bond scission in cyclo[C(C(C)(CH3))CHCHC(CH2)CHCH]* that forms cyclo[C(C(C)(CH3))CHCHC(CH)CHCH]* and an adatom of H on Ru(10-11); rev-vdW-DF2 (remark: this method missed its lab check); E_a from the adsorbed reactant: 0.49 eV
the reaction NH3* → NH2* + H* on Mo(110) precovered with 2.7 N(CH3)2 per nm², 1.12 nm² cell; r2SCAN+rVV10//rev-vdW-DF2 (remark: the same calculation in rev-vdW-DF2 missed its lab check on clean surfaces' barriers); E_a from the adsorbed reactant: 0.56 eV; E_a,rev (from separately adsorbed products): 1.76 eV; transition-state destabilization relative to the clean surface, both energies referenced to the gas (positive = less stable): 0.06 eV
decomposition of adsorbed CHCCCH2CHCO to adsorbed CHCH2CCCH and adsorbed CO on the Rh(211) surface; r2SCAN+rVV10//rev-vdW-DF2 (remark: the same calculation in rev-vdW-DF2 missed its lab check; the slab's lower magnetic state isn't used); E_a from the adsorbed reactant: 0.44 eV